DFT results

We ran r²SCAN with HSE06 band edges on a TiAl2/6H-SiC(0001) Schottky contact (remark: this method failed its lab check) and found that its electron barrier is 0.55 eV and its hole barrier is 2.36 eV.
When a Ca2In/Ge(110) Schottky contact is calculated with r²SCAN with HSE06 band edges (remark: this method failed its lab check), the electron barrier is 0.49 eV and the hole barrier is 0.16 eV.